AgCuHgGeS4 (I-4), As_{S}, 1 in 16 by PBEsol+D3(BJ) => calculated energy of the lowest unoccupied state relative to the highest occupied state 0.000 eV
KMgAuSe2 (P2/c), V_{Mg}^×, 30-atom cell, from the pure elements by DFT (r2SCAN) => E_form 4.12 eV
Y3ZnGa2, thin (110)-oriented layer, about 10 Å thick by DFT (PBEsol) => work function Φ 3.59 eV
Hf3RuZn2 (P4/mmm), (110) surface, 4.6 Å film by DFT (r2SCAN) => ⟨d_NN⟩ 2.709 Å, slab thickness d between the centres of the outermost atoms 2.375 Å, minimum atomic pair distance r_min 2.623 Å
Na2CdSnCl6 (R3), S_{Cl} (site 1 of 2), 1 in 24 by hybrid DFT (HSE06) => energy of substitution 2.25 eV
Pt6AuGa (P4/mmm), Ag_{Au}, 1 in 4 by DFT (PBEsol) => mean density of states in a window of roughly ±0.4 eV centred on E_F 0.848 states/eV per atom
ScAgGa (P63/mmc), (11-20) surface, 6.7 Å film by DFT (PBEsol) => work function Φ 4.39 eV
α-arsenic tritelluride (C2/m), Ta_{As} (6-fold site), 1 in 12 by PBEsol+SOC (remark: doubtful: the moment doesn't fit the electron count, so bands are partly filled on this k-mesh) => net spin magnetisation per cell 0.670 μ_B, maximum atom-resolved spin moment 0.262 μ_B, magnitude of the largest atomic orbital magnetic moment 0.088 μ_B
Y3Pt2AgIn3 (10-10) (P-62m), 13.3 Å film by DFT (LDA) (remark: doubtful: it includes the strain energy of another functional's geometry) => surface energy γ 1.64 J/m2
RbSr2BiO5 (Immm), N substituting for O (6-fold site), 1 in 20 by WC (remark: doubtful: it includes the strain energy of another functional's geometry) => energy of substitution 4.72 eV
Mg3YSc3 (P63/m) by DFT (LDA) (remark: doubtful: it includes the strain energy of another functional's geometry) => ΔH_f 0.03 eV per atom
Zn2OSe (I-42d) by SevenNet-l3i5 (machine-learned potential) => elastic modulus C44 43.49 GPa, Hill-averaged Poisson ratio 0.356, polycrystalline P-wave velocity 4.734 km s⁻¹, transverse elastic wave velocity in the polycrystal 2.240 km s⁻¹, Debye temperature from elastic constants 290.0 K
HgP2 (P-3m1), P_{Hg}^×, 27-atom cell by TASK => mean density of states in a window of roughly ±0.4 eV centred on E_F 0.124 states/eV per atom
TiMoN2 (10-10) (P-3m1), 4.9 Å film by DFT (r2SCAN) => ⟨d_NN⟩ 2.037 Å, slab thickness d between the centres of the outermost atoms 3.696 Å, minimum atomic pair distance r_min 1.949 Å
KTlCdSnTe4 (I222), (010) surface, 12.6 Å film by DFT (PBEsol) => surface energy γ 0.19 J/m2
Ga5As4Sb (Cm), Pb_{Ga} (site 2 of 5), 1 in 15 by DFT (r2SCAN) (remark: doubtful) => energy of substitution 1.52 eV
SrCaCoMoO6 (I-4) by r²SCAN+rVV10 => calculated E_g 0.00 eV
GaAl7P8 (P-42m), Si substituting for Al (site 2 of 4), 1 in 14 by hybrid DFT (HSE06) (remark: doubtful) => net spin magnetisation per cell 0.000 μ_B, maximum atom-resolved spin moment 0.000 μ_B
Cd2SeTe (110) (I-42d), 8.9 Å film by DFT (r2SCAN) => electron affinity χ 3.99 eV
Sr3Zn3Ga (P-1), (110) surface, 8.4 Å film by DFT (PBEsol) => mean density of states in a window of roughly ±0.2 eV centred on E_F 0.746 states/eV per atom
Ba3Ga2Al3 (P63/mmc), In_{Ga}, 1 in 8 by PET-OMAD-S (machine-learned potential) => energy of substitution 0.11 eV
GdCu (110) (Pm-3m), 7.3 Å film by hybrid DFT (HSE06) => mean density of states in a window of roughly ±0.2 eV centred on E_F 0.724 states/eV per atom, spin polarization near the Fermi level 9.95 %, maximum atom-resolved spin moment 7.455 μ_B
rubidium permanganate (RbMnO4) (Pnma) by DFT (r2SCAN) => ΔH_f -1.58 eV per atom
EuCdPb (11-20) (P63mc), 10.0 Å film by HSEsol => spin polarization near the Fermi level 56.08 %, maximum atom-resolved spin moment 7.001 μ_B
MgAg2SnTe3Se (Cm) by SevenNet-l3i5 (machine-learned potential) => transverse elastic wave velocity in the polycrystal 1.462 km s⁻¹, Debye temperature from elastic constants 153.0 K
Ge2Bi2S2Te3 (R3m) by hybrid DFT (HSE06) => calculated width of the largest electronic gap close to E_F 0.779 eV, calculated energy of the lowest unoccupied state relative to the highest occupied state 0.779 eV
La3Zn2 (I4/mmm), (110) surface, 7.9 Å film by hybrid DFT (HSE06) => work function Φ 2.99 eV
TaCu3 (P4/mmm), Ni_{Cu} (13-fold site), 1 in 24 by OFR2 => mean density of states in a window of roughly ±0.4 eV centred on E_F 0.596 states/eV per atom
Hf5CuSb3 (P63/mcm), Hf_{Cu}^×, 36-atom cell, from the pure elements by DFT (r2SCAN) => E_form 2.95 eV
Mg4SiGeO8 (P3m1) by SevenNet-0+D3(BJ) (machine-learned potential) => ΔH_f -2.64 eV per atom
silver indium diselenide (AgInSe2) (P21) by MACE-MPA-0 (machine-learned potential) => B_0 36 GPa [experimental value: AgInSe2 (chalcopyrite, I-42d): bulk modulus = 42 GPa]
In2SnSe (I-42d) by DFT (r2SCAN) => calculated E_g 0.00 eV